Calculated properties

r2SCAN+rVV10 run on clean ruthenium (10-10) surface, reaction Ru(EtCp)2 → C14H17Ru* + H* (by C-H scission; Ru(EtCp)2 = bis(ethylcyclopentadienyl)ruthenium) at a full inhibitor layer of aniline (bound by aniline → C6H6N* + ½ H2; 3.3 per nm²), cell footprint 0.92 nm² (remark: not checked against measurements; r2SCAN+rVV10's magnetism here may be an artefact; the inhibitors move aside, over an unknown barrier) finished: ΔETS (vs. separated reactants) = 1.32 eV, ΔETS = ETS(with inhibitor) − ETS(without inhibitor), best site on each surface = 4.82 eV, reaction energy from the separated reactants to the adsorbed products = 0.95 eV